With r²SCAN ΔSCF on r²SCAN+rVV10 geometries, we obtain for an O atom (in C6H5CoO; bonded to C, and to Ni of the surface) of the adsorbed product of the step CoCp(CO)2 → Co(C5H5)(CO)* + CO* on bare Ni(111) surface (coverage = 1.20/nm2) (remark: its lab check passed, but had no case like this; the product may have lower forms) an EB(O 1s) (EF = 0, calibrated to one experimental line) of 530.84 eV.

Calculations on an isolated Al adatom on Al(111) with 0.25 ML of Zr substituted into the surface layer with transition-state theory on RPBE with r²SCAN+rVV10's prefactor (remark: not checked against measurements; the added element's arrangement is assumed) yield a per-path rate constant for hopping in the lowest-barrier direction at 25 °C of 2.6e+09 s⁻¹, a per-path rate constant for hopping in the lowest-barrier direction at 100 °C of 1.2e+10 s⁻¹, a per-path rate constant for hopping in the lowest-barrier direction at 250 °C of 6.6e+10 s⁻¹ and a per-path rate constant for hopping in the lowest-barrier direction at 400 °C of 1.7e+11 s⁻¹.

With HSE06 on r²SCAN+rVV10 geometries, we obtain for Ti-doped tetragonal HfO2 (P42/nmc) with 12.5% of the cation sites substituted (in-plane lattice fixed to the polar phase's (001) plane at +2% biaxial strain, most stable orientation of this phase, one Hf28Ti4O64 special quasirandom structure) (remark: not checked against measurements; the tetragonal cell is distorted, and is tetragonal only on average) a calculated band gap (counting any defect levels) of 5.0 eV.

Calculations on O diffusion toward the bulk at the Si-terminated PtSi(011) surface (axes b < a < c, 1.3 O atoms/nm², from its most stable site up to 2.37 Å deep to that 2.37 to 4.73 Å deep) with BEEF-vdW + harmonic transition-state theory on rescaled rev-vdW-DF2 geometries and vibrations (remark: not checked against measurements; metastable, as a structure with a displaced host atom lies lower) yield a base-10 logarithm of the rate constant in s⁻¹ at 200 °C of -1.2, a base-10 logarithm of the rate constant in s⁻¹ at 300 °C of 1.3 and a base-10 logarithm of the rate constant in s⁻¹ at 400 °C of 3.0.

With ωB97M-V/SMD//B3LYP-D4, we obtain for the first intermediate in the aqueous cleavage of the Si-N bond of Si(OH)F2-NHSiH3 (a cluster model of silicon nitride) by F⁻ with NH4⁺ (3 further explicit waters, etchant at 1 mol/L, its parts already together, associative path; at this point: adduct) a Si–N(leaving group) Wiberg bond index of 0.73, an IAO partial charge of the central Si of 1.95 e and a q_IAO(leaving N) of -1.19 e.

With DD-PBE0 on HSE06 geometries, we obtain for Ge on C's site next to interstitial C in C (space group Fd-3m) (charge +1, spin 1/2, about C1 symmetry, nucleus: Ge with 4 C at 1.78 to 1.82 Å, part of the defect, 2.38 Å from the atom with the most spin) (remark: the isotropic part lacks core polarization) an a_iso(⁷³Ge) of 2.99 MHz and a ⁷³Ge dipolar hyperfine constant T (A∥ = a_iso + 2T) of -0.34 MHz.

With harmonic transition-state theory on rev-vdW-DF2, we obtain for the H abstraction step Ir(N,N′-dimethylacetamidinate)(CO)2* → Ir(CH3NC(CH3)NCH2)(CO)2* + H* on iridium(111) at an Al precoverage of 11.2 nm⁻² (1.61 nm² cell, Me-amd: N,N'-dimethylacetamidinate) (remark: this method missed its lab check on clean surfaces' barriers; the barrier may be far too high, as the path may not begin at the reactant's lowest pose; the search may have missed a lower arrangement of the layer; only an estimate, as no saddle converged; may be too fast, as any rise to the separated fragments isn't counted) a base-10 logarithm of the reactive sticking coefficient at 300 °C of 0.0.

With PBEsol, we obtain for random substitution of cobalt by silicon in Co2Si (space group Pnma, #62) (3.1 per 100 lattice sites, i.e. 5% of the Co sublattice, ferromagnetic initialization) a minimum Si–Si nearest-neighbor distance of 2.33 Å, a shortest Si–Co distance of 2.15 Å and a minimum Co–Co nearest-neighbor distance of 2.39 Å.

Calculations on Al on Y's site in cubic Y2O3 (space group Ia-3) (charge -1, C1 but nearly C2 symmetry, local vibrational mode: the only one found about its light atoms, mostly of atoms other than the defect's Al) with PBEsol at r²SCAN's lattice (remark: its lab check passed, but had no case like this; may lie within the host's longitudinal optical band) yield a harm. freq. of 606 cm⁻¹.

With ωB97M-V/SMD//B3LYP-D4, we obtain for H3O⁺-assisted scission of the Hf–O bond of Hf(OH)3–OAl(OH)2(H2O), a cluster model of doped or mixed HfO2, by HF in aqueous solution (with 3 extra waters treated explicitly, 1 mol L⁻¹ preassembled etchant, metal first coordinates the incoming group) (remark: this method missed its lab check; includes the metal's uptake of water; the metal may hold too few waters; forms with a further bridge, which can be much lower, were left out) a Gibbs free energy of the reactant complex relative to the separated reactants at 25 °C of -127.9 kJ/mol and a Gibbs free energy change at 25 °C from the separated reactants to transition state 1 (Hf-F bond-forming step) of -81.8 kJ/mol.

Calculations on the band of the bend of OH bonded to two Hf (the 2nd highest in wavenumber of 5 such; 4 modes per cell) at the reacting site before the step O-H* + HfCl4 → O-HfCl3* + HCl on hydroxylated monoclinic HfO2(001), with 7.6 bridging OH per nm² (1.1 nm² cell) with PBEsol (remark: not checked against measurements; rough, from few k-points) yield an infrared intensity per cell, sum of the two in-plane polarizations of 1400 km/mol.

Calculations on a free-standing 0.99 nm diameter [110] nanowire of OsAl (space group Pm-3m) (24 atoms per repeat, as Al12Os12, 300 K, current along the wire) with r²SCAN (remark: not checked against measurements; partly reconstructed from the ideal cut; very sensitive to the Fermi level) yield a ballistic conductance Gb of 1.33 G₀, an area-normalized ballistic conductance of 0.135 ×10¹⁵ S/m², a specific ballistic conductance (G/A) divided by its bulk value of 0.0993 and a ratio of electrical conductivity to that of the bulk for a common constant relaxation time of 0.0252.

With r²SCAN, we obtain for an O atom (bonded to 3 Ga; 3.26 Å from the defect) at an O vacancy (charge 0; the missing O was bonded to 3 Ga; nearest metals Ga at 1.4 Å, Ga at 1.7 Å, Ga at 2.3 Å, Ga at 3.0 Å and Ga at 3.6 Å) in amorphous Ga2O3 (remark: such values missed their lab check; a learned potential made the glass) a ¹⁷O QCC (C_Q) of 6.19 MHz and a η (EFG) of 0.11.

With ωB97M-V//ωB97X-D3(BJ), we obtain for the gas-phase ion-pair formation e⁻ + Co(CO)2(NO)(PMe3) → Co(CO)2(NO)⁻ + PMe3⁺ + e⁻ (remark: not checked against measurements; spin-contaminated) a thermodynamic threshold energy at 0 K of 7.81 eV.

With PBEsol on rescaled r²SCAN geometries, we obtain for the pair of substitutional As on the Si site and off-centre substitutional O on the Ni site in NiSi (space group Pnma, #62) (MnP-type, 96-site supercell, pair separation 2.89 Å, lattice-site separation 2.39 Å, no common host neighbors, O coordinated by 3 Si) (remark: not checked against measurements; may include binding to the vacancy beside O) a binding energy (positive for attraction) of 0.287 eV.

Calculations on an In atom (bonded to 6 O; 2.48 Å from the defect) at an O vacancy holding one H (charge +1; as H on metal; the missing O was bonded to 4 In; nearest metals In at 2.0 Å, In at 2.4 Å, In at 2.5 Å, In at 2.6 Å and In at 3.4 Å) in non-crystalline In2O3 with HSE06 on r²SCAN geometries (remark: such values missed their lab check, which had only other elements; a learned potential made the glass) yield a nuclear quadrupole interaction constant C_Q(¹¹⁵In) of 338 MHz.

Calculations on a shorted metal-ferroelectric-metal structure of Pca2_1 Hf0.5Zr0.5O2(001) with O-terminated IrO2(100) as top and bottom electrodes (8 cation planes thick, ordered alloy, rutile IrO2 strained to fit the film, abrupt single-domain model, polarization counted from cubic fluorite, with 1/2 N added for each outermost cation at its top interface, polarized away from the top interface) with LDA on r²SCAN+rVV10 geometries (remark: not checked against measurements; an electrode reconstructed) yield an internal electric field along the film normal (positive along the polarization) of -7.2 MV/cm.

With rev-vdW-DF2//r²SCAN+rVV10, we obtain for the reaction MeOH → OMe* + H* (dissociative adsorption) on GaAs(110) clean surface (1.35 nm² surface cell) (remark: not checked against measurements) an energy of adsorption before reaction, with negative values for bound states of -0.83 eV, a ΔE_rxn from the separated reactants to the product of 0.04 eV and a best-site reaction energy, separated reactants to product (best of the sites found) of -0.39 eV.

Calculations on Co (space group Fm-3m, #225) (under [110] uniaxial tensile stress) with PBEsol yield a volume strain εV in tension at ε = 1% of 0.4 %, a volume strain εV in tension at ε = 2.5% of 1.1 % and a volume strain εV in tension at ε = 5% of 1.9 %.

Calculations on an isolated slab of 6 cation layers cleaved from bulk rutile GeO2 (P42/mnm) along the (101) plane (2×1 cell of 46 Å² with 1 (O → 2 Cl) exchanges per face) with LDA on r²SCAN+rVV10 geometries (remark: not checked against measurements) yield a surface energy σ (mean of both faces, relative to the crystal and free HCl and H2O at 0 K) of 1.4 J/m2, an excess energy over bulk rutile (P42/mnm) and free HCl and H2O at 0 K of 325.4 meV per cation, an energy of the exchange reaction between the bare film and HCl, evolving H2O, per O replaced by 2 Cl (negative if exothermic) of -1.716 eV and an unsigned vacuum potential jump ΔV_vac between opposite faces of 0.04 eV.

With PBEsol, we obtain for Sn ad-cluster of 3 atoms on Rh(111) (most stable flat-lying geometry) a minimum intra-cluster Sn-Sn bond length of 3.27 Å, a min. distance to a surface rhodium atom of 2.62 Å, a Σq_Bader over the cluster atoms of 1.42 e, a Hirshfeld net spin population N↑ − N↓ of the cluster of 0.0 Bohr magnetons and a metal–support adhesion energy of the whole cluster, with the free cluster held in its adsorbed shape (positive if bound) of 11.16 eV.

Calculations on Mo(PF3)5* on I-precovered Mo(110), 3.4 I nm⁻² (surface cell area 1.75 nm²) with optB88-vdW//rev-vdW-DF2 (remark: the same calculation in rev-vdW-DF2 missed its lab check on clean surfaces; an adsorbed state may be short-lived) yield a formation energy ΔEf with respect to solid molybdenum and gaseous HF, PH3 and H2 of -11.97 eV.

With optB86b-vdW on r²SCAN geometries, we obtain for vanadium diffusion via vacancies in IrAl (space group Pm-3m, #221) (substituting for Al, as a complex with a vacant Al site) (remark: not checked against measurements; activation energies built on it missed their lab check) a 3D migration barrier of 3.17 eV and a highest saddle-point energy for solute jumps, relative to the most stable solute–vacancy pair of 3.17 eV.

Calculations on an O atom (bonded to 2 Ga and 1 Zn; 2.86 Å from the defect) at an O vacancy (charge +2; the missing O was bonded to 2 Ga and 1 Zn; nearest metals Zn at 2.2 Å, Ga at 2.9 Å, Ga at 3.4 Å, Ga at 3.4 Å and Zn at 3.4 Å) in amorphous Ga-Zn oxide (Ga:Zn = 2:1) with HSE06 on r²SCAN geometries (remark: such values missed their lab check; a learned potential made the glass; includes a lasting rearrangement of the glass; the sign means little, as η is near 1) yield a ¹⁷O QCC (C_Q) of 4.04 MHz.